First-principles data

free-standing (010) slab of polar orthorhombic (Pca21) Hf0.5Zr0.5O2 with 6 cation layers, polar axis c, Hf and Zr in alternate planes, with 2 × (O added as a peroxide) on each face per 27 Å² cell by r2SCAN+rVV10 (remark: not checked against measurements) → mean cation Bader charge in cation layer 1 (counted from the face with the higher vacuum level) 2.59 e, mean cation Bader charge in cation layer 2 (counted from the face with the higher vacuum level) 2.67 e, mean cation Bader charge in cation layer 3 (counted from the face with the higher vacuum level) 2.67 e, mean cation Bader charge in cation layer 4 (counted from the face with the higher vacuum level) 2.67 e, mean cation Bader charge in cation layer 5 (counted from the face with the higher vacuum level) 2.67 e, mean cation Bader charge in cation layer 6 (counted from the face with the higher vacuum level) 2.66 e